Calculated properties

compound, case, theory, remark, result
amorphous Si3N4 with 4.3 NH2 and 4.3 NH per nm², "WF6 adsorbed on a full inhibitor layer of acetylacetone (enol) (bound by Hacac + NH2* → C5H7O2* + NH3; 3.4 per nm²), less one molecule per cell,, 1.16 nm² cell", transition-state theory on optB88-vdW//r²SCAN+rVV10, not checked against measurements; one patch of a glass that a learned potential made; the slab has a lower form; with estimated vibrations, Arrhenius desorption activation energy of the intact molecule at 400 °C 0.46 eV; base-10 logarithm of the rate constant for desorption of the intact molecule in s⁻¹ at 250 °C 11.0; base-10 logarithm of the rate constant for desorption of the intact molecule in s⁻¹ at 400 °C 12.1; base-10 logarithm of the rate constant for desorption of the intact molecule in s⁻¹ at 550 °C 12.7
bare Ru(0001), "RuO4 adsorbed on a full inhibitor layer of 1,2,4-triazole (bound by triazole → C2H3N3*; 3.8 per nm²), 1.57 nm² cell", transition-state theory on optB88-vdW//r²SCAN+rVV10, not checked against measurements; with estimated vibrations, Arrhenius desorption activation energy of the intact molecule at 250 °C 2.41 eV; base-10 logarithm of the rate constant for desorption of the intact molecule in s⁻¹ at 150 °C -11.6; base-10 logarithm of the rate constant for desorption of the intact molecule in s⁻¹ at 250 °C -6.0; base-10 logarithm of the rate constant for desorption of the intact molecule in s⁻¹ at 350 °C -2.3